Simulation summary

When Pb6Bi2Se2S7 in R-3m is calculated with r2SCAN+rVV10, the average Bader charge of Pb is 1.05 e, the average Bader charge of Bi is 1.17 e, the average Bader charge of Se is -0.67 e and the average Bader charge of S is -1.05 e.
When Na3LaMn3O3(AsO4)3 in P63/m is calculated with r2SCAN+U, the average Bader charge of Na is 0.90 e, the average Bader charge of La is 2.29 e, the average Bader charge of Mn is 1.86 e, the average Bader charge of As is 2.81 e and the average Bader charge of O is -1.27 e.
We ran r2SCAN meta-GGA on Ca6PtZn5 intermetallic in Cmmm and found that its average Bader charge of Ca is 1.30 e, its average Bader charge of Pt is -2.03 e and its average Bader charge of Zn is -1.16 e.
We ran r2SCAN meta-GGA on CuAu14Ga intermetallic in Amm2 and found that its average Bader charge of Cu is 0.38 e, its average Bader charge of Au is -0.08 e and its average Bader charge of Ga is 0.72 e.
When Ba2Ni2Zn intermetallic in Immm is calculated with r2SCAN meta-GGA, the average Bader charge of Ba is 1.04 e, the average Bader charge of Ni is -0.88 e and the average Bader charge of Zn is -0.32 e.
We ran r2SCAN meta-GGA on BaYMg4 intermetallic in F-43m and found that its average Bader charge of Ba is 0.86 e, its average Bader charge of Y is 0.98 e and its average Bader charge of Mg is -0.46 e.
When NaZn2BO4 in I-42m is calculated with r2SCAN meta-GGA, the average Bader charge of Na is 0.87 e, the average Bader charge of Zn is 1.28 e, the average Bader charge of B is 2.42 e and the average Bader charge of O is -1.46 e.
When BaPdAl2 intermetallic in Cmcm is calculated with r2SCAN meta-GGA, the average Bader charge of Ba is 1.18 e, the average Bader charge of Pd is -2.88 e and the average Bader charge of Al is 0.85 e.